Simulation summary

crystal, symmetry, case, functional, V/N [Å³/atom]
tetragonal CuRbTe, "P4/nmm, No. 129", -0.5% (001) biaxial strain, GGA-PBE, 30.1